First-principles data

formula  method  remark  height of Sc above the clean surface's top atoms [Å]  displacement of Sc from the lattice site [Å]  distance from Sc to the nearest Co [Å]  distance from Sc to the nearest Al [Å]  Bader charge of Sc [e]  largest displacement of a host atom [Å]
one scandium atom incorporated on the cobalt sublattice of CoAl at 2.1 Å below the Al/Co-terminated (110) face  rev-vdW-DF2  run without spin, though it may be magnetic  -1.70  0.45  2.48  2.62  1.11  0.55